First-principles data

Cu (space group Fm-3m), cleavage along a (111) plane doped with Nb at Cu sites, 4.52 Nb atoms/nm² (1 per 4 primitive surface cells), charge-neutral supercell, cleaved between atomic layers 2.06 Å apart / r²SCAN (remark: not checked against measurements) / relaxed work of separation (both faces together) 3.04 J/m²